compound, space group, system, functional, remark, result
amorphous In-Ga-Zn-O (In:Ga:Zn = 2:3:1), -, "In atom (bonded to 6 O; to 5 O without the defect; 2.61 Å from the defect) at interstitial H (charge -1; as a hydroxyl; nearest metals Ga at 2.3 Å, Zn at 2.5 Å, In at 2.6 Å, Ga at 3.1 Å and In at 3.1 Å)", LAK on r2SCAN geometries, "such values missed their lab check, which had only other elements; a learned potential made the glass; metals trap two of the electrons, and in HSE06 such forms are almost never as stable as charge +1; includes a lasting rearrangement of the glass", quadrupole coupling C_Q of ¹¹⁵In -313 MHz
gaseous As(NH2)(NHtBu)2, -, name: aminobis(tert-butylamino)arsine, binary-encounter-Bethe (BEB) theory on G0W0 levels//ωB97X-D3(BJ), not checked against measurements, "electron-impact ionization rate coefficient (Maxwellian electrons, kT = 2 eV) 1.1e-15 m³/s; electron-impact ionization rate coefficient (Maxwellian electrons, kT = 3 eV) 8e-15 m³/s; electron-impact ionization rate coefficient (Maxwellian electrons, kT = 5 eV) 5e-14 m³/s; electron-impact ionization rate coefficient (Maxwellian electrons, kT = 10 eV) 2.5e-13 m³/s"
hexagonal La2O3, P-3m1, "C on O's site, net spin 0 μB at charge +4 and 1 μB at charge +3, in a metastable form at charge +3", r2SCAN, it has rearranged away from the named sites; one charge is never the lowest (negative U); the host also self-traps holes; such values missed their lab check, emission width at 0 K (hole capture at charge +3) 0.54 eV
HfSiO4, I41/amd, "Y on Hf's site next to interstitial H, charge -1, spin 1/2, about C1 symmetry, nucleus: H with 2 Si at 1.87 to 1.97 Å, 4 O at 1.90 to 2.11 Å and 1 Y at 2.71 Å, part of the defect and with the most spin", DD-PBE0 on HSE06 geometries, this charge is never the stable one, isotropic ¹H hyperfine coupling a 1241 MHz; axial ¹H hyperfine coupling b (A∥ = a + 2b) -4.40 MHz; net spin on the atom (in its Voronoi cell) 0.600 electrons
amorphous Ga-Zn-O with Ga:Zn = 1:2, -, "Ga atom (bonded to 4 O; 3.34 Å from the defect) at an O vacancy holding one H (charge +1; as H on metal; the missing O was bonded to 1 Ga and 3 Zn; nearest metals Ga at 1.8 Å, Zn at 2.3 Å, Zn at 2.4 Å, Zn at 2.5 Å and Zn at 3.6 Å)", HSE06 on r2SCAN geometries, such values missed their lab check; a learned potential made the glass, quadrupole coupling C_Q of ⁷¹Ga 24.3 MHz
amorphous In-Ga-O with In:Ga = 1:5, -, "Ga atom (bonded to 5 O; 3.68 Å from the defect) at an O vacancy holding one H (charge -1; as H on metal; the missing O was bonded to 3 Ga; nearest metals Ga at 1.8 Å, Ga at 1.8 Å, Ga at 2.0 Å, Ga at 3.3 Å and Ga at 3.6 Å)", HSE06 on r2SCAN geometries, "such values missed their lab check; a learned potential made the glass; metals trap two of the electrons, and in HSE06 such forms are almost never as stable as charge +1", quadrupole coupling C_Q of ⁷¹Ga -14.0 MHz
CH₃CHCH₂* → CH₃CHCH* + H* on Ir(100), -, -, harmonic transition-state theory on optB88-vdW//rev-vdW-DF2, the same calculation in rev-vdW-DF2 missed its lab check on barriers, "log10 of the forward rate constant in s⁻¹ (200 °C) 9.6; log10 of the forward rate constant in s⁻¹ (300 °C) 10.3; log10 of the forward rate constant in s⁻¹ (400 °C) 10.7; log10 of the backward rate constant in s⁻¹ (300 °C, per site at unit coverages) 7.5; log10 of the reaction probability per collision from the gas (300 °C) 0.0"
alpha-aluminum(III) oxide, "R3̄c, no. 167", "complex of a Cl atom occupying an O lattice site and a Zr atom occupying an Al lattice site, charge 0, spin 1, about C1 symmetry, nucleus: Zr with 5 O at 2.11 to 2.31 Å and 1 Cl at 2.35 Å, part of the defect and with the most spin", PBEsol on HSE06 geometries, "hardly checked against measurements for such a metal; the ground state is unsure; much of the isotropic part may be the PAW potential's error; the isotropic part is numerically unsure by about 3 MHz; the orbital term is left out, and may be large; the isotropic part lacks core polarization", isotropic ⁹¹Zr hyperfine coupling a 70.2 MHz
AlN (aluminium nitride), -, "complex of a Si atom occupying an Al lattice site and a Ti atom occupying an Al lattice site, charge +1, spin 1/2, about C1 symmetry, nucleus: Ti with 4 N at 1.95 to 2.06 Å, part of the defect and with the most spin", HSE06, not checked against measurements, quadrupole coupling eQVzz/h of ⁴⁷Ti 35.1 MHz; field-gradient asymmetry η 0.28
hexagonal Ti₂AlC, "P6₃/mmc, no. 194", "vacancy-assisted Pd migration, on Al's site, paired with a vacancy of Al", r2SCAN, this method missed its lab check, activation energy of diffusion at a fixed vacancy concentration 0.72 eV
gas-phase dissociative ionization e⁻ + MnCp(CO)2(OH2) → Mn(CO)2(OH2) + Cp⁺ + 2 e⁻, -, -, B2GP-PLYP-D3(BJ)//ωB97X-D3(BJ), not checked against measurements; the double hybrid and the other functionals disagree, thermochemical threshold energy at 0 K 13.45 eV
amorphous In-Ga-O with In:Ga = 1:2, -, "Ga atom (bonded to 4 O at 1.82 to 1.88 Å), defect-free, quenched sample 7", r2SCAN with semicore states, such values missed their lab check; a learned potential made the glass, quadrupole coupling C_Q of ⁷¹Ga -21.5 MHz
H-terminated Si₀.₅Ge₀.₅(100)-(2×1) with one H per dimer atom, -, "etch step (*Si)Ge(OH)3 + H2O(g) + H2O(g) → *SiH + Ge(OH)4(g) + H2O(g) (H2O breaking the last Ge-Si back bond, with a second H2O as the proton's relay; once the site has reacted with 2 H2O), at the Ge that starts bonded to O at 1.78, O at 1.79, O at 1.80 and Si at 2.40 Å, whose 2.40 Å bond breaks, 1.22 nm² cell", HSE06-D3(BJ)//r2SCAN+rVV10 with a CCSD(T) cluster correction, not checked against measurements; one random arrangement of the alloy, co-adsorption energy of both molecules before reaction (negative if bound) -0.85 eV
diamond cubic Si, Fd-3m, "interstitial C, net spin 0 μB at charge 0 and 1 μB at charge -1", DD-r2SCAN, -, mass-weighted displacement ΔQ between the charge states (0/-1) 1.67 amu^½ Å; largest displacement of an atom between the charge states (0/-1) 0.29 Å
reaction 3/2 HfSi(s) + SiH3Cl(g) → 5/4 HfSi2(s) + 1/4 HfCl4(g) + 3/2 H2(g), -, -, RPBE//rev-vdW-DF2, "this method missed its lab check, putting depositions too far uphill", electronic reaction energy -0.34 eV; reaction free energy with each gas at 1 bar (200 °C) -0.72 eV; reaction free energy with each gas at 1 bar (300 °C) -0.79 eV; reaction free energy with each gas at 1 bar (400 °C) -0.86 eV
SiH₂I₂* → SiHI₂* + H* over Si-terminated NbSi₂(101̄2) in the presence of 7.8 CH₃O per nm², -, 1.53 nm² cell, rev-vdW-DF2, "not checked against measurements; the surface itself rearranges; it may split as it lands; includes a transfer of charge that depends on the cell, and is probably overstated", reaction energy (each species adsorbed separately) 0.41 eV
amorphous In-Zn-O with In:Zn = 2:1, -, "H atom (of a hydroxyl; nearest O at 0.979 and 2.22 Å; its O has Zn at 1.96 Å (which has 4 O), Zn at 2.06 Å (4 O), In at 2.24 Å (5 O)) at interstitial H (charge -1; as a hydroxyl; nearest metals Zn at 2.2 Å, In at 2.3 Å, In at 2.4 Å, In at 2.6 Å and Zn at 2.7 Å)", r2SCAN, "such values missed their lab check, which had only other elements; a learned potential made the glass; it may ionize in a larger cell; metals trap two of the electrons, and in HSE06 such forms are almost never as stable as charge +1; includes a lasting rearrangement of the glass", quadrupole coupling C_Q of ²H 0.256 MHz; field-gradient asymmetry η 0.08
otherwise clean GaAs(001) with the β2(2×4) reconstruction, -, "reaction AsH2C(CH3)3(g) + CH3* → AsHC(CH3)3* + CH4(g) (exchange with a surface group; the molecule's H atom bonds to the surface group's C atom, and the rest of the molecule stays on the surface) at a surface Ga atom at the trench's edge, a neighbouring As bears H, 2.55 nm² cell", RPBE//r2SCAN+rVV10, not checked against measurements, "adsorption energy before reaction (negative if bound) 0.02 eV; reaction energy (from the separated reactants to the separated products) 0.07 eV; reaction energy (from the separated reactants to the adsorbed products, before desorption) 0.24 eV; desorption energy of the gaseous product -0.17 eV"
HfO2, Pca21, "La on Hf's site, charge +2, spin 3/2, about C1 symmetry, nucleus: O with 3 Hf at 2.14 to 2.27 Å and 1 O at 2.29 Å, with the most spin", PBEsol on HSE06 geometries, "a lower, rearranged state exists; the ground state is unsure; the defect's images may have set the spin's place; the electron may be partly the host's own", isotropic ¹⁷O hyperfine coupling a -11.0 MHz; axial ¹⁷O hyperfine coupling b (A∥ = a + 2b) -23.5 MHz; quadrupole coupling eQVzz/h of ¹⁷O -6.09 MHz; net spin on the atom (in its Voronoi cell) 0.481 electrons
orthorhombic IrSi (iridium monosilicide), "Pnma, no. 62", "P diffusing interstitially, at rest P takes a site of Si and pushes that atom out", PBEsol on rescaled r2SCAN geometries, "not checked against measurements; the lowest interstitial has a host atom off its site, which may take a high barrier to reach; in the undisturbed crystal it would dissolve less, bind to vacancies more strongly and perhaps move faster; one hop wasn't confirmed by a DFT saddle, so a barrier may be higher", migration barrier for diffusion in three dimensions (without zero-point energy) 1.49 eV; migration barrier for diffusion in three dimensions (with zero-point energy from r2SCAN) 1.48 eV
GaN (gallium mononitride), -, "complex of a Mn atom occupying a Ga lattice site and a S atom occupying a N lattice site, in its lowest form at each charge", HSE06, not checked against measurements, "lowest principal value of the elastic dipole (positive if it expands the crystal) (charge +1, Fermi level at the valence band top) 13.7 eV; middle principal value of the elastic dipole (positive if it expands the crystal) (charge +1, Fermi level at the valence band top) 15.3 eV; highest principal value of the elastic dipole (positive if it expands the crystal) (charge +1, Fermi level at the valence band top) 21.5 eV"
gaseous Ru(CO)4, -, name: tetracarbonylruthenium, G0W0@ωB97X-D3(BJ)//ωB97X-D3(BJ), not checked against measurements, "binding energy of occupied level 7 (counted from the highest, with levels of like energy grouped) 16.2 eV; binding energy of occupied level 8 (counted from the highest, with levels of like energy grouped) 16.6 eV; binding energy of occupied level 9 (counted from the highest, with levels of like energy grouped) 18.8 eV; binding energy of occupied level 10 (counted from the highest, with levels of like energy grouped) 19.4 eV; binding energy of occupied level 11 (counted from the highest, with levels of like energy grouped) 19.6 eV; binding energy of occupied level 12 (counted from the highest, with levels of like energy grouped) 34.6 eV"
regular bond between Si and O near the interface of nitrided SiO₂/Si(001), -, "0.9 Å into the amorphous SiO2 from interface 1, total charge 0, reaction: among the atoms of Si-O + H2O, a step that breaks O-H and forms Si-O and O-H", RPBE, one path at one site in one model; the reactants have a lower arrangement; not checked against measurements, energy of the initial state relative to the neutral site alone and H2O in the gas 0.37 eV
"α-phase Ga₂O₃ (R-3c) where In occupies 1.56% of the Ga sites, dopant density 6.5 × 10²⁰ cm⁻³", -, "periodic array of neutral dopants, at the undoped r2SCAN lattice, no spin-orbit coupling", LAK on r2SCAN geometries, the same calculation in HSE06 missed its lab check, calculated change in the band gap on doping (between the host-like band edges) 0.006 eV
"distorted, bare (100) slab of cubic TaN", -, "surface N atom (bonded to 2 Ta, and to Si of the adsorbate; 1.2 Å above the adsorbate-free surface's top heavy atom) beside reacted SiCl2 (split into ClSi (on N and Ta) and Cl (on Ta)), coverage 0.65 per nm²", r2SCAN on r2SCAN+rVV10 geometries, "the thin slab distorts; the surface is metastable, as it has a lower form; includes a rearrangement of the slab; other products may be lower", "Bader charge of N (ground state) -1.80 e; Bader charge of N (with the core hole, counting its charge) -1.49 e"
a-TiO₂, -, "reaction Ti-O + H2S → Ti-SH + H-O of one molecule with one Ti-O bond, at one 2.17 Å bond picked as typical, with the attacked Ti bonded to 6 O, and the leaving O to 3 Ti at angles of 102° and 112° to the bond", r2SCAN+rVV10, a learned potential made the glass; other bonds change too; the attacked bond doesn't fully break; includes a lasting rearrangement of the glass, zero-point correction to the transition-state energy (relative to the free gas and the empty glass) 0.06 eV; zero-point correction to the reaction energy (from the free gas and the empty glass) 0.19 eV
cubic ordered AlSb₀.₁₂₅As₀.₈₇₅, "F4̄3m, no. 216", "Re atom occupying an Al lattice site, an ordered alloy, on the 16e site with 3 As + 1 Sb neighbours at a mean 2.49 Å", r2SCAN, this charge state isn't settled, Bader charge of the Re atom (defect charge +1) 0.37 e
a-GeO₂, -, "reaction Ge-O + NH3 → Ge-NH2 + H-O of one molecule with one Ge-O bond, at one 1.76 Å bond picked for a low product, with the attacked Ge bonded to 4 O, and the leaving O to 2 Ge at an angle of 142° to the bond", r2SCAN+rVV10, "barely checked against measurements; a learned potential made the glass; probably about 0.2 eV too low, to judge by coupled cluster on molecules", transition-state energy (relative to the free gas and the empty glass) -0.10 eV; activation barrier (from the molecule's lowest state beside the bond) 0.59 eV
cubic ordered Ga₀.₈₇₅Al₀.₁₂₅As, "F4̄3m, no. 216", "Rh atom occupying an Al lattice site, an ordered alloy", DD-RSH-CAM, a lower state may be missing, highest stable charge 1 e
substitutional chlorine impurity (Cl_O) in an amorphous oxide of Ga and Zn in the atomic ratio 5:1, -, "at an O site originally bonded to Ga at 1.79 Å, Ga at 1.88 Å, Ga at 1.91 Å", HISS, a learned potential made the glass; not checked against measurements; one site in one model, "reaction energy of filling the O vacancy (negative if favourable) (from ½Cl2, charge 0 when empty and +1 when filled, Fermi level at the conduction band minimum) 0.43 eV"
"bare WC(0001), ending in W", -, "ordered monolayer of the thiol C18H38S (R-SH → RS* + ½ H2, R = octadecyl), 5.47 molecules per nm², 2 per cell", BEEF-vdW on rev-vdW-DF2 geometries, this kind of calculation missed its lab check; such changes were mostly too negative, change in work function on coating -2.38 eV
entrance-channel complex of the protolysis VCl₄(g) + (CH₃)₃CNH₂(g) → V((CH₃)₃CNH)Cl₃(g) + HCl(g), -, doublet, PW6B95-D3(BJ)//ωB97X-D3(BJ), not checked against measurements, enthalpy at 298 K relative to the separated reactants -69.9 kJ/mol